According to r2SCAN meta-GGA, the (001) surface of SnSi3 (Cmcm) (6.0 Å film, hydrogen-capped) has a conduction band minimum below the vacuum level of 3.26 eV.

According to GGA-PBEsol, a neutral O vacancy in calcite-type GaBO3 (R-3c) (40-atom cell, from the pure elements) has an energy of formation of 6.00 eV.

At the Stillinger-Weber (force field) level, HgZnSeTe (R3m) shows an elastic stiffness c44 of 20.04 GPa, a ν_VRH of 0.345, a longitudinal wave velocity of the polycrystalline aggregate of 3.381 km s⁻¹, a speed of sound (shear waves, polycrystal) of 1.643 km s⁻¹ and a Debye temperature from elastic constants of 181.7 K.

According to GGA-PBEsol, Ba2ZrTiO6 (Fm-3m) has an atomic volume of 13.6 Å³/atom.

According to r2SCAN+D4, the KAg2AsO4(100) surface (I-42m) (d_slab = 8.8 Å) has a surface energy σ of 0.52 J/m2.

At the GGA-PBEsol level, Va_{Sn}× in CdZnSnO4 (Pmma) (28-atom supercell) shows a mean outward displacement of first-shell atoms from the defect site of 0.370 Å and a maximum displacement of a host atom from its unrelaxed position of 0.484 Å.

According to r2SCAN+rVV10, the NbMo2(10-10) surface (P-3m1) (d_slab = 15.5 Å) (remark: doubtful: it includes the strain energy of another functional's geometry) has a surface energy σ of 3.39 J/m2.

At the GGA-PBE level, Va_{Ti}× in rutile TiO2 (P42/mnm) (24-atom supercell) (remark: doubtful: the moment doesn't fit the electron count, so bands are partly filled on this k-mesh) shows a net magnetic moment of the simulation cell (spin only) of 3.858 Bohr magnetons and a largest local spin magnetic moment μ_spin of 0.668 Bohr magnetons.

According to PET-OMAD-S (machine-learned potential), MoWSi4 (Cmmm) has an atomic volume of 13.3 Å³/atom.

According to HSE06@PBE, InGaAl2N4 (P-42m) has a calculated largest spacing between adjacent energy levels near the Fermi level of 2.922 eV and a calculated highest occupied to lowest unoccupied eigenvalue gap of 2.922 eV.

According to GGA-PBE, the SiC(11-20) surface (P63/mmc) (d_slab = 4.3 Å) (remark: doubtful) has an electronic DOS in a window of about ±0.4 eV centered on the Fermi energy of 0.431 states/eV per atom.

According to GGA-PBEsol, a (10-10) film of AuSn (about 8 Å thick, with copper in place of the outermost tin) has an electronic DOS in a window of about ±0.2 eV centered on the Fermi energy of 0.298 states/eV per atom.